Formula, System, Method, Remark, Result
low-density a-InGaZnO4 (ρ = 5.24 g/cm³), "In atom (bonded to 5 O; 3.57 Å from the defect) at an O vacancy holding one H (charge +1; as H on metal; the missing O was bonded to 2 In and 2 Zn; nearest metals In at 2.2 Å, Zn at 2.3 Å, Zn at 3.2 Å, In at 3.3 Å and Ga at 3.5 Å)", LAK on r2SCAN geometries, "such values missed their lab check, which had only other elements; a learned potential made the glass; includes a lasting rearrangement of the glass; the sign means little, as η is near 1", quadrupole coupling C_Q of ¹¹⁵In 230 MHz
"In-Ga-Zn oxide (amorphous, 4:2:3 metal atomic ratio)", "In atom (bonded to 5 O; 3.22 Å from the defect) at an O vacancy (charge +2; the missing O was bonded to 3 In and 1 Ga; nearest metals In at 2.0 Å, In at 2.4 Å, In at 2.7 Å, Ga at 2.9 Å and In at 3.2 Å)", HSE06 on r2SCAN geometries, "such values missed their lab check, which had only other elements; a learned potential made the glass", quadrupole coupling C_Q of ¹¹⁵In -224 MHz
a-In-Ga-O (cation ratio In:Ga = 1:1), "In atom (bonded to 5 O; 2.11 Å from the defect) at an O vacancy (charge +2; the missing O was bonded to 2 In and 1 Ga; nearest metals In at 2.1 Å, In at 2.7 Å, Ga at 3.0 Å, Ga at 3.1 Å and Ga at 3.2 Å)", HSE06 on r2SCAN geometries, "such values missed their lab check, which had only other elements; a learned potential made the glass; includes a lasting rearrangement of the glass", quadrupole coupling C_Q of ¹¹⁵In 297 MHz
"In-Ga-Zn oxide (amorphous, 3:1:2 metal atomic ratio)", "In atom (bonded to 5 O at 2.12 to 2.34 Å), quenched, defect-free, sample ID 7", LAK on r2SCAN geometries, "such values missed their lab check, which had only other elements; a learned potential made the glass", quadrupole coupling C_Q of ¹¹⁵In 125 MHz
amorphous In-Ga-Zn oxide (In:Ga:Zn = 2:1:1), "In atom (bonded to 6 O; 2.63 Å from the defect) at interstitial H (charge -1; as a hydroxyl; nearest metals In at 2.4 Å, In at 2.6 Å, Zn at 2.6 Å, In at 2.6 Å and In at 3.3 Å)", DFT (r2SCAN), "such values missed their lab check, which had only other elements; a learned potential made the glass; it may ionize in a larger cell; metals trap two of the electrons, and in HSE06 such forms are almost never as stable as charge +1", quadrupole coupling C_Q of ¹¹⁵In 205 MHz; field-gradient asymmetry η 0.66
"In-Ga-Zn oxide (amorphous, 1:1:2 metal atomic ratio)", "In atom (neighbours O at 2.05, 2.07, 2.17, 2.20 and 2.22 Å; nearest metal Zn at 2.92 Å; 2.39 Å from the defect) at an O vacancy (charge +2; the missing O was bonded to 1 In and 3 Zn; nearest metals Zn at 2.0 Å, Zn at 2.0 Å, Zn at 2.3 Å, In at 2.4 Å and In at 3.3 Å)", HSE06 on r2SCAN geometries, "such values missed their lab check, which had only other elements; a learned potential made the glass; includes a lasting rearrangement of the glass", quadrupole coupling C_Q of ¹¹⁵In 364 MHz; field-gradient asymmetry η 0.77
a-In-Ga-O (cation ratio In:Ga = 2:1), "In atom (bonded to 6 O at 2.12 to 2.28 Å) (the lower in coupling of 2 such), quenched, defect-free, sample ID 1", DFT (r2SCAN), "such values missed their lab check, which had only other elements; a learned potential made the glass; the sign means little, as η is near 1", quadrupole coupling C_Q of ¹¹⁵In -62 MHz; field-gradient asymmetry η 0.90
a-In-Zn-O (cation ratio In:Zn = 5:1), "In atom (bonded to 6 O at 2.08 to 2.31 Å), quenched, defect-free, sample ID 1", LAK on r2SCAN geometries, "such values missed their lab check, which had only other elements; a learned potential made the glass", quadrupole coupling C_Q of ¹¹⁵In 206 MHz
"In-Ga-Zn oxide (amorphous, 4:1:1 metal atomic ratio)", "In atom (bonded to 6 O at 2.07 to 2.38 Å), quenched, defect-free, sample ID 3", r2SCAN with semicore states, "such values missed their lab check, which had only other elements; a learned potential made the glass", quadrupole coupling C_Q of ¹¹⁵In 219 MHz
a-In-Ga-O (cation ratio In:Ga = 3:1), "In atom (bonded to 5 O at 2.09 to 2.24 Å), quenched, defect-free, sample ID 2", LAK on r2SCAN geometries, "such values missed their lab check, which had only other elements; a learned potential made the glass", quadrupole coupling C_Q of ¹¹⁵In 254 MHz
a-In-Zn-O (cation ratio In:Zn = 1:1), "In atom (bonded to 5 O at 2.08 to 2.14 Å), quenched, defect-free, sample ID 1", LAK on r2SCAN geometries, "such values missed their lab check, which had only other elements; a learned potential made the glass", quadrupole coupling C_Q of ¹¹⁵In 151 MHz
amorphous In-Ga-Zn oxide (In:Ga:Zn = 5:1:3), "In atom (bonded to 6 O at 2.10 to 2.44 Å), defect-free, quenched sample 2", LAK on r2SCAN geometries, "such values missed their lab check, which had only other elements; a learned potential made the glass", quadrupole coupling C_Q of ¹¹⁵In 110 MHz
glassy In2O3, "In atom (bonded to 5 O at 2.08 to 2.23 Å) (the higher in coupling of 2 such), quenched, defect-free, sample ID 2", r2SCAN with semicore states, "such values missed their lab check, which had only other elements; a learned potential made the glass", quadrupole coupling C_Q of ¹¹⁵In -151 MHz
a-In-Zn-O (cation ratio In:Zn = 1:3), "In atom (bonded to 6 O; 3.69 Å from the defect) at an O vacancy holding one H (charge +1; as H on metal; the missing O was bonded to 2 In and 2 Zn; nearest metals Zn at 1.8 Å, Zn at 2.3 Å, In at 2.5 Å, In at 2.6 Å and Zn at 2.8 Å)", HSE06 on r2SCAN geometries, "such values missed their lab check, which had only other elements; a learned potential made the glass", quadrupole coupling C_Q of ¹¹⁵In -162 MHz
"In-Ga-Zn oxide (amorphous, 3:2:1 metal atomic ratio)", "In atom (bonded to 5 O; 3.05 Å from the defect) at interstitial H (charge -1; as H on metal; nearest metals In at 1.7 Å, Zn at 2.8 Å, In at 3.1 Å, Ga at 3.2 Å and Ga at 3.2 Å)", LAK on r2SCAN geometries, "such values missed their lab check, which had only other elements; a learned potential made the glass; usually not the lowest form at this charge; the sign means little, as η is near 1", quadrupole coupling C_Q of ¹¹⁵In -249 MHz
"In-Ga-Zn oxide (amorphous, 1:3:2 metal atomic ratio)", "In atom (bonded to 5 O; 2.27 Å from the defect) at an O vacancy (charge +2; the missing O was bonded to 1 In and 2 Ga; nearest metals Ga at 2.3 Å, In at 2.3 Å, Ga at 2.8 Å, Ga at 3.2 Å and Ga at 3.2 Å)", LAK on r2SCAN geometries, "such values missed their lab check, which had only other elements; a learned potential made the glass", quadrupole coupling C_Q of ¹¹⁵In -159 MHz
a-In-Zn-O (cation ratio In:Zn = 1:2), "In atom (bonded to 6 O; 3.80 Å from the defect) at an O vacancy (charge 0; the missing O was bonded to 4 In; nearest metals In at 1.7 Å, In at 1.8 Å, In at 2.5 Å, Zn at 2.9 Å and In at 2.9 Å)", HSE06 on r2SCAN geometries, "such values missed their lab check, which had only other elements; a learned potential made the glass; includes a lasting rearrangement of the glass", quadrupole coupling C_Q of ¹¹⁵In 288 MHz
amorphous In-Zn oxide (In:Zn = 2:1), "In atom (bonded to 5 O; 2.07 Å from the defect) at an O vacancy (charge +2; the missing O was bonded to 3 In and 1 Zn; nearest metals In at 2.1 Å, In at 2.2 Å, Zn at 2.3 Å, In at 2.7 Å and Zn at 3.2 Å)", HSE06 on r2SCAN geometries, "such values missed their lab check, which had only other elements; a learned potential made the glass; includes a lasting rearrangement of the glass; the sign means little, as η is near 1", quadrupole coupling C_Q of ¹¹⁵In -348 MHz
"In-Ga-Zn oxide (amorphous, 5:1:6 metal atomic ratio)", "In atom (bonded to 4 O at 2.03 to 2.08 Å), quenched, defect-free, sample ID 1", r2SCAN with semicore states, "such values missed their lab check, which had only other elements; a learned potential made the glass", quadrupole coupling C_Q of ¹¹⁵In 328 MHz
amorphous In-Ga-Zn oxide (In:Ga:Zn = 2:1:2), "In atom (neighbours O at 2.10, 2.12, 2.13, 2.14 and 2.18 Å; nearest metal Zn at 2.97 Å; 2.17 Å from the defect) at an O vacancy (charge +2; the missing O was bonded to 3 In; nearest metals In at 2.2 Å, In at 2.9 Å, In at 3.0 Å, Zn at 3.1 Å and Ga at 3.6 Å)", LAK on r2SCAN geometries, "such values missed their lab check, which had only other elements; a learned potential made the glass", quadrupole coupling C_Q of ¹¹⁵In 218 MHz; field-gradient asymmetry η 0.23